First-principles data

Crystal & Space group & Functional & Result \\
\hline
BaAgIn & C2/m & DFT-r2SCAN & minimum Ag–In interatomic distance 2.92 Å; minimum Ba–Ag interatomic distance 3.45 Å \\
IrRhLaP$_{2}$ & P4/nmm, no. 129 & DFT-r2SCAN & heat of formation -1.21 eV per atom \\
In$_{2}$Se (indium(I) selenide) & P$\bar{3}$m1, no. 164 & r2SCAN+rVV10 & wavelength of the reflectance dip 420 nm; reflectivity at the dip wavelength 55 % \\
Pt$_{5}$Ba & P6/mmm, no. 191 & DFT-r2SCAN & density of states at the Fermi energy including spin-orbit interaction 0.51 per eV per atom \\